Calculated properties

DFT-HSE06 run on wurtzite GaN (P63mc), Mn on Ga's site, charge -1, spin 5/2, about C3v symmetry, nucleus: N with 4 Ga at 1.95 to 1.96 Å, 3.23 Å from the atom with the most spin finished: isotropic ¹⁴N hyperfine coupling a = 0.56 MHz, axial ¹⁴N hyperfine coupling b (A∥ = a + 2b) = 0.19 MHz, quadrupole coupling eQVzz/h of ¹⁴N = 0.06 MHz, net spin on the atom (in its Voronoi cell) = 0.008 electrons, net s spin on the atom (in its PAW sphere) = 0.001 electrons, net p spin on the atom (in its PAW sphere) = 0.003 electrons
DD-PBE0 on HSE06 geometries run on beta-trisilicon tetranitride (P63/m), point defect O_N, charge -2, spin 1/2, on the N site with 3 Si at a mean 1.74 Å, about C1 symmetry, nucleus: N with 3 Si at 1.71 to 1.82 Å, 4.45 Å from the atom with the most spin (remark: this charge is never the stable one) finished: isotropic ¹⁴N hyperfine coupling a = 25.4 MHz, axial ¹⁴N hyperfine coupling b (A∥ = a + 2b) = 2.11 MHz, quadrupole coupling eQVzz/h of ¹⁴N = -2.08 MHz, net spin on the atom (in its Voronoi cell) = 0.048 electrons
DFT-HSE06 run on sinoite (disilicon dinitride oxide), point defect Fe_Si, charge -2, spin 2, about C1 symmetry, nucleus: N with 2 Si at 1.64 Å and 1 Fe at 1.98 Å, 1.98 Å from the atom with the most spin, mean of 2 alike finished: isotropic ¹⁴N hyperfine coupling a = 2.63 MHz, axial ¹⁴N hyperfine coupling b (A∥ = a + 2b) = 0.55 MHz, quadrupole coupling eQVzz/h of ¹⁴N = 1.23 MHz, field-gradient asymmetry η = 0.82, net spin on the atom (in its Voronoi cell) = 0.062 electrons, net s spin on the atom (in its PAW sphere) = 0.003 electrons
r2SCAN on HSE06 geometries run on diamond cubic elemental silicon (Fd-3m), N_Si-V_Si pair, charge 0, spin 1/2, about Cs symmetry, nucleus: N with 3 Si at 1.83 Å, part of the defect, 4.41 Å from the atom with the most spin (remark: in a test radical the isotropic part was over 25% off the all-electron value) finished: isotropic ¹⁴N hyperfine coupling a = 0.62 MHz, axial ¹⁴N hyperfine coupling b (A∥ = a + 2b) = 0.27 MHz
r2SCAN on HSE06 geometries run on wurtzite aluminium nitride (P63mc), point defect V_Al, charge 0, spin 3/2, about C3v symmetry, nucleus: N with 3 Al at 1.86 Å, 3.36 Å from the atom with the most spin (remark: in a test radical the isotropic part was over 25% off the all-electron value) finished: isotropic ¹⁴N hyperfine coupling a = 14.5 MHz, axial ¹⁴N hyperfine coupling b (A∥ = a + 2b) = 8.61 MHz
r2SCAN on HSE06 geometries run on monoclinic HfO2 (P21/c), N on O's site next to N on O's site, charge +1, spin 1/2, on the O site with 3 Hf at a mean 2.08 Å and the O site with 3 Hf at a mean 2.08 Å, about C1 symmetry, nucleus: N with 1 N at 1.36 Å and 3 Hf at 2.19 to 2.20 Å, part of the defect, 1.36 Å from the atom with the most spin (remark: in a test radical the isotropic part was over 25% off the all-electron value) finished: isotropic ¹⁴N hyperfine coupling a = 10.7 MHz, axial ¹⁴N hyperfine coupling b (A∥ = a + 2b) = 12.6 MHz
r2SCAN on HSE06 geometries run on hexagonal boron nitride, point defect H_i, at the measured lattice, charge 0, spin 1/2, about C3v symmetry, nucleus: N with 3 B at 1.44 to 1.48 Å, 2.13 Å from the atom with the most spin, mean of 3 alike (remark: this charge is never the stable one; in a test radical the isotropic part was over 25% off the all-electron value) finished: isotropic ¹⁴N hyperfine coupling a = 16.0 MHz, axial ¹⁴N hyperfine coupling b (A∥ = a + 2b) = 6.49 MHz
DFT-HSE06 run on diamond-cubic Ge (Fd-3m), N on Ge's site, at the measured lattice, charge 0, spin 1/2, about C3v symmetry, nucleus: N with 4 Ge at 2.10 to 2.13 Å, part of the defect, 2.12 Å from the atom with the most spin (remark: probably depends on the cell's size; sensitive to the k-mesh) finished: isotropic ¹⁴N hyperfine coupling a = 194 MHz, axial ¹⁴N hyperfine coupling b (A∥ = a + 2b) = 0.59 MHz, quadrupole coupling eQVzz/h of ¹⁴N = 0.16 MHz, field-gradient asymmetry η = 0.00, net spin on the atom (in its Voronoi cell) = 0.072 electrons, net s spin on the atom (in its PAW sphere) = 0.057 electrons
DFT-HSE06 run on monoclinic gallia, point defect N_O, charge +2, spin 1/2, on the O site with 3 Ga at a mean 1.91 Å, about C1 symmetry, nucleus: N with 1 O at 1.35 Å and 2 Ga at 1.95 to 2.10 Å, part of the defect and with the most spin finished: isotropic ¹⁴N hyperfine coupling a = 33.4 MHz, axial ¹⁴N hyperfine coupling b (A∥ = a + 2b) = 36.3 MHz, quadrupole coupling eQVzz/h of ¹⁴N = -5.15 MHz, field-gradient asymmetry η = 0.83, net spin on the atom (in its Voronoi cell) = 0.691 electrons, net s spin on the atom (in its PAW sphere) = 0.020 electrons
DFT-HSE06 run on 4H-carborundum, As_Si-N_i pair, 4H polytype, charge +1, spin 1/2, on the quasi-cubic site of Si, about C1 symmetry, nucleus: N with 1 C at 1.35 Å and 2 Si at 1.70 to 1.72 Å, part of the defect, 1.35 Å from the atom with the most spin finished: isotropic ¹⁴N hyperfine coupling a = -2.23 MHz, axial ¹⁴N hyperfine coupling b (A∥ = a + 2b) = 5.05 MHz, quadrupole coupling eQVzz/h of ¹⁴N = -3.43 MHz, field-gradient asymmetry η = 0.25, net spin on the atom (in its Voronoi cell) = 0.078 electrons, net p spin on the atom (in its PAW sphere) = 0.046 electrons
PBEsol on HSE06 geometries run on indium gallium zinc oxide (InGaZnO4) (P2/m), N_O-N_O pair, Ga and Zn ordered in rows, charge +3, spin 1/2, on the O site with 2 Ga and 2 Zn at a mean 1.99 Å and the O site with 1 Ga and 3 In at a mean 2.15 Å, about Cs symmetry, nucleus: N with 1 N at 1.18 Å and 1 In at 2.35 Å, part of the defect and with the most spin finished: isotropic ¹⁴N hyperfine coupling a = 5.00 MHz, axial ¹⁴N hyperfine coupling b (A∥ = a + 2b) = 23.7 MHz, quadrupole coupling eQVzz/h of ¹⁴N = 4.42 MHz, net spin on the atom (in its Voronoi cell) = 0.451 electrons
r2SCAN on HSE06 geometries run on zircon-type hafnium(IV) silicate, point defect N_O, charge +3, spin 1, about C1 symmetry, nucleus: N with 1 O at 1.29 Å and 2 Hf at 2.52 to 2.89 Å, part of the defect and with the most spin (remark: this charge is never the stable one; a lower, rearranged state exists; in a test radical the isotropic part was over 25% off the all-electron value) finished: isotropic ¹⁴N hyperfine coupling a = 52.1 MHz, axial ¹⁴N hyperfine coupling b (A∥ = a + 2b) = -21.9 MHz